[DD-PBE0 on HSE06 geometries] zinc blende boron nitride, complex formed by boron-site magnesium and boron-site magnesium, charge -1, spin 1/2, about C2v symmetry: integrated spin density summed over all B sites = -0.02 electrons, integrated spin density summed over all Mg sites = 0.03 electrons, integrated spin density summed over all N sites = 0.99 electrons
[harmonic transition-state theory on rev-vdW-DF2] CuCl(ads) → Cu(ads) + Cl(ads) on Al-terminated θ-CuAl₂(001) with a preadsorbed Cu coverage of 5.5 nm⁻², 1.46 nm² cell (remark: this method missed its lab check on clean surfaces' barriers; the surface itself rearranges; an adsorbed state may be short-lived; the layer has a lower arrangement that the search missed; the layer rearranges into a lower form than its reference; a lower path, on which other bonds change too, may exist): log10 of the reverse rate coefficient in s⁻¹ per surface site at 300 °C, for unit coverages of the reacting species = 6.6
[LDA] monoclinic (P21/c) Hf₀.₅Zr₀.₅O₂ with Y on 6.25% of cation sites and Cl on 3.12% of anion sites, stress-free, one quasi-random Hf15Zr15Y2O62Cl2 cell (remark: not checked against measurements): orientationally averaged ε_∞ = 5.18
[r²SCAN+rVV10] amorphous GeO2, one H2 molecule, at one cell's bottleneck, in a ring of 9 Ge and 9 O atoms, centred 2.29 Å from the nearest atom of the undisturbed glass, closest contact H to O 2.42 Å (remark: not checked against measurements; a learned potential made the glass; the top is approximate, as no saddle converged): bottleneck energy of the easiest permeation path through the glass, relative to the permeant in vacuum = 0.20 eV, bottleneck energy of the easiest diffusion path through the glass, relative to the most stable site = 0.35 eV, ΔE_ZPE for the barrier to permeation = 0.09 eV
[harmonic transition-state theory on r²SCAN+rVV10//rev-vdW-DF2] CHCHCCHCHCHCC(ads) → CHCCHCHCHCC(ads) + CH(ads) on Rh(100) (remark: the same calculation in rev-vdW-DF2 missed its lab check on barriers): log10 k_fwd (s⁻¹) at 200 °C = 1.7, log10 k_fwd (s⁻¹) at 300 °C = 3.8, log10 k_fwd (s⁻¹) at 400 °C = 5.3, log10 of the reverse rate coefficient in s⁻¹ per surface site at 300 °C, for unit coverages of the reacting species = -2.8
[PBEsol on HSE06 geometries] zinc-blende GaP (space group F-43m), Ta on Ga's site, charge 0, spin 1, about Td symmetry, nucleus: P with 3 Ga at 2.37 Å and 1 Ta at 2.42 Å, 2.42 Å from the atom with the most spin, mean of 4 alike: spin-up minus spin-down electron count in the atom's Voronoi cell = 0.059 electrons
[r²SCAN on HSE06 geometries] gallium nitride, complex formed by gallium-site calcium and gallium-site calcium, charge -1, spin 1/2, about Cs symmetry, nucleus: Ga with 4 N at 1.91 to 1.94 Å, 1.91 Å from the atom with the most spin, mean of 2 alike (remark: the isotropic part lacks core polarization; in a test radical the isotropic part was over 25% off the all-electron value): ⁶⁹Ga isotropic hyperfine coupling = -97.9 MHz, ⁶⁹Ga anisotropic hyperfine parameter b (A∥ = a + 2b) = -1.96 MHz
[harmonic transition-state theory on RPBE//rev-vdW-DF2] F elimination from adsorbed ZrF₄ to adsorbed ZrF₃ on Si-terminated ZrSi₂(021) (lattice axes c < a < b) (remark: an earlier saddle may be higher; only an estimate, as no saddle converged): log10 of the reverse rate coefficient in s⁻¹ per surface site at 300 °C, for unit coverages of the reacting species = 9.9, log10 of the reactive sticking coefficient at 300 °C = -5.8
[HSE06//r²SCAN+rVV10] a single Pt adatom on bare wurtzite ZnO(10-10) (remark: the same calculation in r2SCAN+rVV10 missed its lab check on barriers; the adatom is metastable, as it's lower once it enters or rearranges the surface): lowest hopping diffusion barrier = 0.775 eV, activation energy for adatom hopping in the second easiest direction = 1.499 eV
[HSE06-D3(BJ) on r²SCAN+rVV10 geometries] Ga₂Te₃ bilayer (α-In₂Se₃ type) with the upper layer fourfold side down on the lower layer fourfold side up, sliding from AcBbA BcCaB to AcBbA CaAbC, sites lettered from the bottom, anions in capitals (remark: not checked against measurements; a layer's own planes slip at some shifts, so it may keep its form only by symmetry): change in the potential step ΔV = V(vacuum above) − V(vacuum below) = 69.6 mV, 2D ferroelectric polarization (half the magnitude of the out-of-plane dipole change per area on switching) = 0.308 pC/m
[HSE06 on r²SCAN geometries] non-crystalline Ga-Zn oxide of metal composition Ga:Zn = 2:1, O atom (bonded to 2 Ga and 1 Zn at 1.86 to 1.97 Å), defect-free, quenched sample 3 (remark: such values missed their lab check; a learned potential made the glass): ¹⁷O quadrupolar coupling constant C_Q = -4.87 MHz
[ωB97M-V/C-PCM//B3LYP-D4 with no outer waters and a literature proton hydration energy] the aqueous equilibrium [Mn(C5H7O2)(H2O)4]⁺ ⇌ [Mn(C5H7O2)(OH)(H2O)2] + H2O + H⁺, ligand, in any protonation state: acetylacetonate (remark: the same calculation in ωB97M-V/SMD missed its lab check): −log₁₀ K_a (T = 25 °C) = 11.5
[transition-state theory with Eckart tunneling on ωB97M-V//ωB97X-D3(BJ)] gas-phase addition step W((CH₃)₃CN)2(N(CH₃)₂)2 + N₂H₄ → W((CH₃)₃CNH)((CH₃)₃CN)(N(CH₃)₂)2(NH₂NH) (remark: not checked against measurements; may be far slower at low pressure): log10 of the ratio of reaction rate to collision rate at 100 °C in the high-pressure limit = -17.3, log10 of the ratio of reaction rate to collision rate at 200 °C in the high-pressure limit = -15.2, log10 of the ratio of reaction rate to collision rate at 300 °C in the high-pressure limit = -13.7, log10 of the ratio of reaction rate to collision rate at 400 °C in the high-pressure limit = -12.6
[r2SCAN] non-crystalline Ga-Zn oxide of metal composition Ga:Zn = 1:2, O atom (bonded to 1 Ga and 2 Zn; 2.79 Å from the defect) at an O vacancy holding one H (charge -1; as H on metal; the missing O was bonded to 1 Ga and 2 Zn; nearest metals Zn at 1.5 Å, Ga at 1.6 Å, Zn at 1.9 Å, Ga at 3.2 Å and Zn at 3.2 Å) (remark: such values missed their lab check; a learned potential made the glass; metals trap two of the electrons, and in HSE06 such forms are almost never as stable as charge +1; the sign means little, as η is near 1): ¹⁷O quadrupolar coupling constant C_Q = 4.10 MHz, EFG tensor asymmetry = 0.93
[PBEsol] polar orthorhombic (Pca21) Hf0.5Zr0.5O2 with Sr on 6.25% of the cation sites and compensating vacancies on 3.12% of the O sites, clamped to the polar phase's (111) plane at 0% biaxial strain, in its own lowest orientation, one quasi-random Hf15Zr15Sr2O62 cell (remark: not checked against measurements): total energy difference with respect to the Pca2_1 ferroelectric film = 0.0 meV per formula unit
[r2SCAN] Mo3Si (space group Pm-3n), free-standing 0.92 nm thick (100) film, 7 atomic layers, both faces Mo/Si-terminated, 300 K, current along the less conductive in-plane <100> axis, by projection on atomic spheres: fraction of the ballistic conductance carried by layer 1 from the top (Mo/Si) = 17.8 %, proportion of the total ballistic conductance G_bal in atomic plane 2 from the top (a plane of molybdenum) = 8.8 %, fraction of the ballistic conductance carried by layer 3 from the top (Mo/Si) = 10.9 %, proportion of the total ballistic conductance G_bal in atomic plane 4 from the top (a plane of molybdenum) = 7.3 %, fraction of the ballistic conductance carried by layer 5 from the top (Mo/Si) = 19.4 %, proportion of the total ballistic conductance G_bal in atomic plane 6 from the top (a plane of molybdenum) = 13.4 %
[B3LYP-D4/C-PCM] the first transition state in the aqueous oxidation of the Si-Si bond of Si(OH)3-Si(OH)3 (a cluster model of silicon) by HO2⁻, 3 further explicit waters, etchant at 1 mol/L, multistep oxidation; at this point: Si-O forms and H transfer: silicon–silicon separation along the bond to the leaving group = 2.356 Å, imaginary frequency magnitude = 127 1/cm
[HSE06 on r²SCAN geometries] gallium antimonide (space group F4̄3m), Zn_i at the 30° Ga-core Shockley partial, Burgers vector 1/6⟨112⟩, line along ⟨110⟩, glide plane (111), core structure: glide set, with its core atoms paired along the line, one defect per 17.3 Å of line (remark: the same calculation in r2SCAN missed its lab check in Si; an electronic state is unsure): binding energy to the dislocation in charge state 0 (positive = attractive) = 0.81 eV
[r²SCAN+rVV10] adsorbed Cu monomer at a type-B step (triangular microfacet) on Re(0001): relative energy of the lower-edge step site (terrace = 0) = -0.452 eV
[rev-vdW-DF2 on r²SCAN+rVV10 geometries] a-As₂Se₃, one CO molecule (remark: not checked against measurements; a learned potential made the glass; in some cells a lower path may be missing, or one of the path's saddles is unconfirmed, so the barrier may be too low): median percolation barrier for permeation through 5 glass cells, each measured from the free gas = 0.69 eV, migration barrier from the lowest-energy site to the highest saddle point on the most favorable path through the glass, median across 5 simulation cells = 0.79 eV
[r²SCAN-D4//ωB97X-D3(BJ)] complex of HfH₂Cl₂ with SiH₃Cl formed when HfHCl₃ and SiH₄ exchange ligands in the gas phase, singlet (remark: not checked against measurements): enthalpy change from the free reactants at 298 K = 97.9 kJ/mol
[r2SCAN] magnesium oxide, complex formed by magnesium-site gallium and oxygen-site nitrogen, charge 0, atom: Ga with 1 N at 1.92 Å and 5 O at 2.10 to 2.11 Å, part of the defect: QTAIM atomic charge of Ga in the ground state = 1.81 e
[DD-PBE0 on HSE06 geometries] alpha-alumina, interstitial ruthenium, charge -1, spin 1/2, about C1 symmetry, nucleus: Ru with 4 O at 2.01 to 2.52 Å and 3 Al at 2.19 to 2.28 Å, part of the defect and with the most spin (remark: transition-metal guests' couplings missed their lab check; this charge is never the stable one; the orbital term is left out, and may be large): one third of the trace of the ¹⁰¹Ru hyperfine tensor = -95.2 MHz, ¹⁰¹Ru anisotropic hyperfine constant b (A∥ = a + 2b) = 24.0 MHz
[CCSD(T)//ωB97X-D3(BJ)] reaction TaCl₅(OH₂)(g) + e⁻ → TaCl₄(OH₂)⁺(g) + Cl⁻(g) + e⁻ (remark: not checked against measurements): E_th (thermochemical, 0 K) = 6.95 eV
[HSE06 on r²SCAN+rVV10 geometries] Ga/P-substituted TiO₂ with the α-PbO₂ crystal structure (1 Ti-site Ga and 1 Ti-site P per 16 f.u.), lowest arrangement found, stress-free, space group P1 (remark: not checked against measurements; the α-PbO2-type cell's phonons weren't tested): computed band gap = 4.07 eV
[r²SCAN+rVV10//rev-vdW-DF2] reaction Ta((CH3)3CN)(N(CH3)2)2(NH)* + H* → Ta((CH3)3CN)(N(CH3)2)(NH)* + HN(CH3)2* on N-terminated ε-TaN(10-11) (remark: the same calculation in rev-vdW-DF2 missed its lab check): energy barrier measured from the isolated adsorbed reactants = 2.14 eV
[PBEsol on r²SCAN+rVV10 geometries] short-circuited Pt/BaTiO₃/Pt heterostructure (tetragonal P4mm film, all layers (001)-oriented), 25 cation planes thick, ending in BaO, fcc Pt strained to fit the film, abrupt single-domain model (remark: the same calculation in r2SCAN+rVV10 missed its lab check; includes any change in the interface's bonding): change in the interfacial barrier E_C − E_F on ferroelectric switching (P away from minus toward the electrode) = -0.44 eV
[r2SCAN] non-crystalline Ga-Zn oxide of metal composition Ga:Zn = 1:1, O atom (neighbours Ga at 1.83 Å (which has 4 O), Ga at 1.90 Å (4 O), Ga at 1.93 Å (5 O)), defect-free, quenched sample 7 (remark: not checked against measurements; a learned potential made the glass): O 1s binding energy shift in the initial-state approximation, relative to the O mean in the pristine film = 0.28 eV
[DD-RSH-CAM] ordered Mg₀.₇₅Cd₀.₂₅Te (space group P4̄3m), cadmium-site arsenic, an ordered alloy (remark: spin-orbit coupling matters here, and is left out; a charge may not be stable): trap level E_t − E_v (2-/-) = 3.14 eV, trap depth E_c − E_t (2-/-) = 0.22 eV, trap level E_t − E_v (3-/2-) = 3.33 eV, trap depth E_c − E_t (3-/2-) = 0.02 eV
[r²SCAN with a full core hole] amorphous In-Ga-Zn oxide (In:Ga:Zn = 3:1:1), O atom (of a hydroxyl; neighbours Zn at 2.02 Å (which has 4 O), In at 2.19 Å (6 O), In at 2.35 Å (6 O); H at 0.990 Å; 0.99 Å from the defect) at interstitial H (charge +1; as a hydroxyl; nearest metals Zn at 2.3 Å, In at 2.6 Å, In at 2.6 Å, In at 2.6 Å and In at 3.0 Å) (remark: such values missed their lab check; a learned potential made the glass; the structure isn't a minimum in HSE06; includes a lasting rearrangement of the glass): O K-edge XAS onset shift vs. the same atom in the defect-free structure = 2.07 eV, O K-edge XAS spectral centroid relative to that of the same atom in the absence of the defect = 1.13 eV
[HSE06-D3(BJ)//r²SCAN+rVV10] amorphous Si₃N₄ with NH₂ and NH surface densities of 4.3 and 4.3 nm⁻², etch step (*N)2(*NH)Si(OH) + H2O(g) + H2O(g) → (*N)2Si(OH)2···*NH2 + H2O(g) (H2O adding across the Si-N back bond (to *NH), with a second H2O as the proton's relay), at the Si that starts bonded to O at 1.64, N at 1.71, N at 1.79 and N at 1.86 Å, 1.16 nm² cell (remark: r2SCAN+rVV10 missed its lab check on barriers; a lower path may exist; its edge-sharing tetrahedra may be unusually reactive; one patch of a glass that a learned potential made; one site of one small amorphous model; other bonds change too; the surface is metastable, as it has a lower form): E_act (adsorbed reactants → TS) = 1.87 eV, E_TS (relative to separated reactants) = 0.56 eV, reverse barrier from the adsorbed products = 3.59 eV
[r2SCAN] Hf₀.₇₅Zr₀.₂₅O₂ + 3.12 at.% Si (cation basis), orthorhombic Pbca, antipolar, stress-free, one quasi-random Hf23Zr8SiO64 cell (remark: not checked against measurements): pseudocubic lattice parameter, shortest axis = 5.006 Å, second-longest pseudocubic lattice parameter = 5.071 Å, longest cell edge in the pseudocubic setting = 5.222 Å